Computed values

LAK on r2SCAN geometries predicts that an O atom (bonded to 2 In and 2 Zn; to 2 In and 1 Zn without the defect; 3.40 Å from the defect) at an O vacancy (charge +2; the missing O was bonded to 1 In, 1 Ga and 1 Zn; nearest metals Zn at 2.2 Å, Ga at 3.0 Å, Zn at 3.4 Å, In at 3.4 Å and Zn at 3.4 Å) in amorphous InGaZnO4 with a low mass density of 5.24 g cm⁻³ (remark: such values missed their lab check; a learned potential made the glass; the structure isn't a minimum in HSE06; includes a lasting rearrangement of the glass) has a C_Q(¹⁷O) of 2.71 MHz.